Simulation summary

C₅H₈Te₃ [No. 15] (at 4 GPa) was studied in LDA, where its reciprocal of the direction-averaged inverse hole effective mass equals 0.555 mₑ.
ZrSn₂S₆ [No. 162] (P-31m order with 33% unlike pairs) was studied in r2SCAN+D3(BJ), where its reciprocal of the direction-averaged inverse hole effective mass equals 0.869 mₑ and its configurational energy relative to the ordered P-31m structure containing 67% unlike pairs equals -43.67 meV/atom.
Within r2SCAN+D4, C7H8S [P21] (+3.6% biaxial strain in the (010) plane, other dimensions held) is found to have a reciprocal of the direction-averaged inverse hole effective mass of 5.460 mₑ.
Within rMS-RPBEl, CTe₂ [No. 136] is found to have a reciprocal of the direction-averaged inverse hole effective mass of 0.503 mₑ.
C₆H₇N₃O₃ [No. 14] (+1.6% biaxial strain in the (001) plane, other dimensions held) was studied in r2SCAN+D3(BJ) (remark: doubtful), where its reciprocal of the direction-averaged inverse hole effective mass equals 5.874 mₑ.
Within LDA, B1 BaO is found to have a reciprocal of the direction-averaged inverse hole effective mass of 0.931 mₑ.
Ca₃SeO₆ [No. 148] was studied in LAK, where its reciprocal of the direction-averaged inverse hole effective mass equals 2.394 mₑ.
Within AK13, ordered Hg₀.₄Zn₀.₆Se₀.₈Te₀.₂ [No. 44] (remark: doubtful) is found to have a reciprocal of the direction-averaged inverse hole effective mass of 0.332 mₑ.
Ag₃AlGa₂S₆ [No. 159] was studied in PBEsol, where its reciprocal of the direction-averaged inverse hole effective mass equals 0.575 mₑ.
Within PBEsol, MgSiSe₃ [No. 15] is found to have a reciprocal of the direction-averaged inverse hole effective mass of 1.129 mₑ.
Within r2SCAN+D3(BJ), NOIF₄ [No. 108] (at 1 GPa) (remark: doubtful) is found to have a reciprocal of the direction-averaged inverse hole effective mass of 7.891 mₑ.
Within r²SCAN, ordered Mg₀.₃₇₅Cd₀.₆₂₅S [No. 160] is found to have a reciprocal of the direction-averaged inverse hole effective mass of 0.660 mₑ.
Ti₃Pt₃Ge₂Si [No. 44] (+1.6% biaxial strain in the (001) plane, other dimensions held) was studied in r²SCAN, where its reciprocal of the direction-averaged inverse hole effective mass equals 0.665 mₑ, its total energy per atom referenced to zero strain equals 9.541 meV/atom and its avg. in-plane stress (+ = tension) equals 5.538 GPa.
CaSn2Te3 [Immm] was studied in LDA (remark: doubtful), where its reciprocal of the direction-averaged inverse hole effective mass equals 0.110 mₑ.
LuOBiS₂ [No. 129] was studied in r2SCAN+D3(BJ), where its reciprocal of the direction-averaged inverse hole effective mass equals 0.144 mₑ.
HgGe₂O₅ [No. 2] was studied in PBEsol (remark: doubtful), where its reciprocal of the direction-averaged inverse hole effective mass equals 2.907 mₑ.
Within WC, ordered Hf₀.₂₅Zr₀.₇₅O₂ [No. 21] (remark: doubtful) is found to have a reciprocal of the direction-averaged inverse hole effective mass of 1.849 mₑ.
Within rev-vdW-DF2, ScHSSe [No. 36] (+2% biaxial strain in the (010) plane) is found to have a reciprocal of the direction-averaged inverse hole effective mass of 0.513 mₑ, a median photon energy hν for optical transitions of 4.437 eV, a total energy per atom referenced to zero strain of 5.328 meV/atom and an avg. in-plane stress (+ = tension) of 1.998 GPa.
Within PBEsol, CaAgAuGeS₄ [No. 5] is found to have a reciprocal of the direction-averaged inverse hole effective mass of 0.436 mₑ.
K₃TeO₄F [No. 215] was studied in r²SCAN (remark: doubtful), where its reciprocal of the direction-averaged inverse hole effective mass equals 5.092 mₑ.
Within mBEEF, ordered In₀.₇₅Al₀.₂₅P₀.₅Sb₀.₅ [No. 115] is found to have a reciprocal of the direction-averaged inverse hole effective mass of 0.113 mₑ.
Within PBEsol+D3(BJ), Li₂BaSiO₄ [No. 121] (+2% biaxial strain in the (100) plane) (remark: doubtful) is found to have a reciprocal of the direction-averaged inverse hole effective mass of 1.185 mₑ.
Within HSE06, Cs₃Rb₂CuBiSb [No. 160] (remark: doubtful) is found to have a reciprocal of the direction-averaged inverse hole effective mass of 1.099 mₑ.
C₁₆H₁₁BrO [No. 1] was studied in TM, where its reciprocal of the direction-averaged inverse hole effective mass equals 2.689 mₑ.
SnSi4O9 [C2] (at 1.5 GPa) was studied in r²SCAN (remark: doubtful), where its reciprocal of the direction-averaged inverse hole effective mass equals 2.833 mₑ.
Within r²SCAN, ordered Sr₀.₅Ca₀.₅SO₄ [No. 148] (+0.8% uniaxial strain along [0001]) is found to have a reciprocal of the direction-averaged inverse hole effective mass of 2.756 mₑ, a total energy per atom referenced to zero strain of 0.028 meV/atom and a σ_uniaxial (tensile > 0) of 0.362 GPa.
Within rSCAN, Sr₄Hf₃O₁₀ [No. 139] is found to have a reciprocal of the direction-averaged inverse hole effective mass of 1.368 mₑ.
Within PBEsol, SrO₂ [No. 62] (+1.5% biaxial strain in the (010) plane) (remark: doubtful) is found to have a reciprocal of the direction-averaged inverse hole effective mass of 1.561 mₑ.
In the lab, CdS (phase not stated) shows a hole mass of 0.8 m_e (weighted average). Within PBEsol, CdS [No. 186] is found to have a reciprocal of the direction-averaged inverse hole effective mass of 0.288 mₑ.
SbCl₅ [No. 194] (at 1 GPa) was studied in HSE06+D3 (remark: doubtful), where its reciprocal of the direction-averaged inverse hole effective mass equals 3.676 mₑ.
BaInVF₆ [No. 149] was studied in r²SCAN, where its reciprocal of the direction-averaged inverse hole effective mass equals 3.750 mₑ and its maximum site-projected spin moment equals 1.855 μ_B.
Within r2SCAN+D3(BJ)+SOC, FrKNaP [P-3m1] (remark: doubtful: it relaxed to a cell whose proportions differ from the given one's by over 8%) is found to have a reciprocal of the direction-averaged inverse hole effective mass of 1.419 mₑ.